RPBE on r²SCAN+rVV10 geometries run on single Ti atom on free-standing monolayer 1H-WSe2 with a V_WSe6 vacancy complex (one W and its six Se neighbours missing) (remark: the same calculation in r2SCAN+rVV10 missed its lab check; includes a lasting relaxation of the sheet; the empty opening is metastable) finished: adsorption energy at the most stable site, relative to the isolated atom (positive = bound) = 6.75 eV, relative energy of the deepest site (zero: adatom on pristine sheet) = -5.57 eV
HSE06+rVV10 on r²SCAN+rVV10 geometries run on one In atom on free-standing monolayer 1H-MoS2 with two neighbouring empty S columns (remark: the same calculation in r2SCAN+rVV10 missed its lab check) finished: adsorption energy at the most stable site, relative to the isolated atom (positive = bound) = 3.14 eV, saddle-point energy for passing through, measured from the free-atom limit = -0.77 eV, relative energy of the deepest site (zero: adatom on pristine sheet) = -1.65 eV, energy relative to an adatom on the pristine sheet at the transition state for passing through = 0.72 eV
RPBE on rescaled r²SCAN geometries run on cubic molybdenum (Mo) (Im-3m), substitutional Ti-Ti pair on Mo sites, 108-site supercell, 3.14 Å apart, on lattice sites 3.15 Å apart, sharing 4 host neighbours (remark: the same calculation in r2SCAN missed its lab check on indium's pairs in Cu and Ag) finished: binding energy (positive for attraction) = -0.094 eV
r2SCAN run on cubic aluminium (Al) (Fm-3m), substitutional-interstitial Cu-N pair (Cu on the Al site), 108-site supercell (remark: not checked against measurements; may not be converged with the k-mesh) finished: E_bind for the most energetically favourable geometry found (positive if bound) = 0.023 eV
rev-vdW-DF2 on r²SCAN+rVV10 geometries run on one Rh atom on a defect-free, freestanding hexagonal SiO2 bilayer (remark: the same calculation in r2SCAN+rVV10 missed its lab check) finished: adsorption energy at the most stable site, relative to the isolated atom (positive = bound) = 0.84 eV, saddle-point energy for passing through, measured from the free-atom limit = -0.61 eV
RPBE on r²SCAN+rVV10 geometries run on single Al atom on free-standing monolayer 1H-WSe2 with a V_WSe6 vacancy complex (one W and its six Se neighbours missing) (remark: the same calculation in r2SCAN+rVV10 missed its lab check; the empty opening is metastable) finished: adsorption energy at the most stable site, relative to the isolated atom (positive = bound) = 5.72 eV, relative energy of the deepest site (zero: adatom on pristine sheet) = -5.34 eV
HSE06+rVV10 on r²SCAN+rVV10 geometries run on one Al atom on free-standing graphene with a four-atom hole (one C and its three neighbours) whose 6 rim atoms each carry one H (remark: the same calculation in r2SCAN+rVV10 missed its lab check) finished: adsorption energy at the most stable site, relative to the isolated atom (positive = bound) = 2.08 eV, saddle-point energy for passing through, measured from the free-atom limit = -0.78 eV, relative energy of the deepest site (zero: adatom on pristine sheet) = -0.94 eV, energy relative to an adatom on the pristine sheet at the transition state for passing through = 0.36 eV
rev-vdW-DF2 on r²SCAN+rVV10 geometries run on one In atom on free-standing monolayer h-BN with a four-atom hole (one B and its three neighbours) (remark: the same calculation in r2SCAN+rVV10 missed its lab check) finished: adsorption energy at the most stable site, relative to the isolated atom (positive = bound) = 1.10 eV, saddle-point energy for passing through, measured from the free-atom limit = 1.94 eV, relative energy of the deepest site (zero: adatom on pristine sheet) = -0.81 eV, energy relative to an adatom on the pristine sheet at the transition state for passing through = 2.23 eV
HSE06+rVV10 on r²SCAN+rVV10 geometries run on one Cu atom on free-standing pristine monolayer 1H-MoTe2 (remark: the same calculation in r2SCAN+rVV10 missed its lab check) finished: adsorption energy at the most stable site, relative to the isolated atom (positive = bound) = 1.68 eV, saddle-point energy for passing through, measured from the free-atom limit = -0.98 eV
r2SCAN run on tetragonal copper dialuminide (CuAl2) (I4/mcm), H-N interstitial pair, θ phase structure, 96-site supercell, 1.03 Å apart, sharing 2 host neighbours, H beside 3 Al, N beside 3 Al (remark: not checked against measurements) finished: binding energy (positive for attraction) = -1.184 eV
rev-vdW-DF2 on r²SCAN+rVV10 geometries run on isolated Mo atom on free-standing monolayer 1H-MoS2 containing a tilt grain boundary of misorientation angle 21.8° made of 5- and 7-membered rings with S-S homoelemental bonds (remark: the same calculation in r2SCAN+rVV10 missed its lab check) finished: adsorption energy at the most stable site, relative to the isolated atom (positive = bound) = 7.87 eV, relative energy of the deepest site (zero: adatom on pristine sheet) = -6.16 eV
rev-vdW-DF2 on r²SCAN+rVV10 geometries run on one Cs atom on free-standing graphene with a four-atom hole (one C and its three neighbours) (remark: the same calculation in r2SCAN+rVV10 missed its lab check) finished: adsorption energy at the most stable site, relative to the isolated atom (positive = bound) = 2.99 eV, saddle-point energy for passing through, measured from the free-atom limit = 3.97 eV, relative energy of the deepest site (zero: adatom on pristine sheet) = -1.46 eV, energy relative to an adatom on the pristine sheet at the transition state for passing through = 5.50 eV